{"compound": "Zn₅Cu₄", "space_group": "I4/mmm, #139", "system": "P = 4 GPa", "method": "r²SCAN", "ΔV/V0 [%]": -2.869}